First-principles data

r2SCAN predicts that an O atom (neighbours Ga at 1.94 Å (which has 6 O), Ga at 1.96 Å (5 O), Ga at 1.97 Å (5 O), Zn at 2.25 Å (4 O); 3.95 Å from the defect) at interstitial H (charge -1; as H on metal; nearest metals Ga at 1.7 Å, Zn at 1.7 Å, Ga at 3.0 Å, In at 3.3 Å and Ga at 3.4 Å) in amorphous-phase InGaZnO₄ (remark: such values missed their lab check; a learned potential made the glass; the structure isn't a minimum in HSE06; usually not the lowest form at this charge) has an oxygen-17 quadrupolar coupling C_Q of -1.46 MHz and a η (EFG) of 0.54.
LAK on r2SCAN geometries predicts that an O atom (bonded to 1 In, 1 Ga and 1 Zn at 1.80 to 2.08 Å) in amorphous oxide with a metal composition of In:Ga:Zn = 4:2:3 (defect-free, melt-quenched sample 2) (remark: such values missed their lab check; a learned potential made the glass) has an oxygen-17 quadrupolar coupling C_Q of 3.90 MHz.
r2SCAN with HSE06 band edges predicts that a B atom occupying a Si lattice site (B_Si) in quartz (SiO₂) in P3₂21 (μi = μi(pure element) for every species) (remark: not checked against measurements) has a defect formation energy at mid-gap of 2.86 eV and an equilibrium charge state for a mid-gap Fermi level of -1 e.
optB88-vdW//rev-vdW-DF2 predicts that Ru(dmpd)2 adsorbed on Ru(0001) precovered with 5.0 H per nm² (1.59 nm² cell, dmpd: 2,4-dimethylpentadienyl) (remark: the same calculation in rev-vdW-DF2 missed its lab check on clean surfaces; the search may have missed a lower arrangement of the layer) has a binding energy to the surface (negative if bound) of -0.94 eV and a ΔE_ads relative to the clean surface (positive = weaker adsorption) of 0.17 eV.